{"compound": "InGaZnO4 in a low-density amorphous state at 4.75 g/cm³", "system": "O atom (bonded to 2 In and 1 Ga; 3.34 Å from the defect) at interstitial H (charge -1; as a hydroxyl; nearest metals Ga at 2.4 Å, Zn at 2.6 Å, In at 2.6 Å, Ga at 3.0 Å and Ga at 3.1 Å)", "method": "r2SCAN", "remark": "not checked against measurements; a learned potential made the glass; metals trap two of the electrons, and in HSE06 such forms are almost never as stable as charge +1; includes a lasting rearrangement of the glass; without the cell's charged background, about 0.2 eV higher per unit of positive charge; with the core hole its sign may differ", "initial-state O 1s binding-energy shift (relative to its element's mean in the defect-free film) [eV]": -0.32, "initial-state O 1s binding-energy shift (relative to the same atom without the defect) [eV]": 0.00}